First-principles data

sudovikovite (PtSe₂), neutral platinum interstitial (Ptᵢ), Se-rich limit, 27-atom supercell by r2SCAN+D3(BJ)-ATM → defect formation enthalpy ΔH_f 3.10 eV
Y₃Ni₇Ge₄ (C2/m, #12), neutral nickel antisite on the germanium site (Ni_Ge) (6-fold site), calculated in a cell of 28 atoms by HSE → density of states within about 0.4 eV of the Fermi energy 0.476 states/eV per atom